r2SCAN run on TiCuAg2 [P4/nmm] finished: volume = 16 Å³/atom
r2SCAN+rVV10 run on Bi2ClCuHf4S11 [P2_1/m, #11] finished: volume = 23 Å³/atom
r2SCAN run on LiMo2N3 [P6322] finished: volume = 10 Å³/atom
r2SCAN run on Co6GeSi [I41/amd] finished: volume = 11 Å³/atom
r2SCAN run on Al4C4Ti [P-3m1, #164] finished: volume = 11 Å³/atom
r2SCAN+rVV10 run on CuNiTe2Zr [P3m1, #156] finished: volume = 21 Å³/atom
r2SCAN+U+rVV10 run on CsCu2Gd3O6 [R-3m, #166] finished: volume = 17 Å³/atom
r2SCANh run on Be5CN2 [I-4m2, #119] finished: volume = 7 Å³/atom